DFT results

With CHGNet 0.3.0 (machine-learned potential), we obtain for the indium nitride InN (space group Pa-3) a minimum optical phonon frequency ω_min at the Γ point (imaginary modes negative) of 48.72 cm-1.